DFT results

Task: estimate the r²SCAN result for Cu2In2Se3S in C2.
Answer: energy of formation -0.6 eV/atom

Task: estimate the HSE06 result for the (110) surface of LaYAgCu in P4mm (10.0 Å film) (remark: doubtful: it includes the strain energy of another functional's geometry).
Answer: surface energy 0.9 J/m2

Task: estimate the r²SCAN result for a neutral K vacancy in KAlS2 in C2/c (32-atom cell).
Answer: mean outward shift of the defect site's first shell of neighbours 0.108 Å and largest shift of a host atom 0.385 Å

Task: estimate the HSE06 result for I substituting for S (next to 2 Mo and 1 Ta) in a sheet of TaMoS2Se2 (1 in 12) (remark: doubtful).
Answer: work function 5.6 eV